Computed values

Within r²SCAN, a (001)-oriented surface of monoclinic CaSi₄(CN₂)₃N₄ (P2) is found to have a surface formation energy of 0.5 J m-2.

A (100)-oriented surface of cubic Sr₄Ta₃VO₁₂ (Im3̄m) was studied in r²SCAN, where its work function Φ equals 2.3 eV.

tetragonal CuAlSi₂As₄ (I4̄2m) was studied in r²SCAN, where its crystal density equals 4.40 g/cc, its ΔE vs. competing phases equals 33 meV per atom and its cohesive energy equals 3.75 eV per atom.

orthorhombic SrIr₂O₇ (Imma) was studied in r²SCAN, where its bulk elastic modulus equals 113 GPa.

Within r²SCAN, a (010)-oriented surface of orthorhombic Pb₃Ce₄Zr₃O₂₀ (Pmm2) (remark: may be polar) is found to have a surface formation energy of 1.1 J m-2.

Within r2SCAN+rVV10, tetragonal BaHgTe₂ (I4̄2d) is found to have a cell volume per atom of 37 A^3/atom.

Within r²SCAN, trigonal Ca₂Tc₆Zn₇ (P31m) is found to have a bulk elastic modulus of 88 GPa.

tetragonal Li₂Au₂SnSb (P4̄m2) (wavelength: 633, thickness: 10) was studied in GGA-PBEsol, where its b* component in CIE L*a*b* color space equals 45, its metric chroma (C*) equals 45, its solar absorptance αs (flat surface) equals 29 %, its luminous transmittance in daylight (10 nm film) equals 63 %, its hyperbolic bandwidth equals 0.00 eV and its absolute reflectance anisotropy between polarizations at 633 nm equals 5 points.

Within r2SCAN with the coupling to phonons, cubic Sc₄Tc₃Ni (Im3̄m) (spin-orbit: if heavy) is found to have a Sommerfeld constant from r2SCAN with any spin-orbit coupling correction included of 55.81 mJ/(mol K²).

monoclinic Sr₃IrO₆ (P2₁/c) was studied in r²SCAN, where its formation energy per atom equals -2.3 eV per atom.

Within r²SCAN, orthorhombic SmPd₅Cu₄ (Cmmm) is found to have a r2SCAN resistivity of a square wire of width 8 nm at 300 K of 24.2 micro-ohm cm.

Within HSE06, rhombohedral Na₃Li₃Lu₄O₉ (R3m) is found to have a calculated minimum vertical gap between the valence and conduction bands of 3.02 eV, a crystal density of 6.50 g/cc and a ΔE vs. competing phases of 60 meV per atom.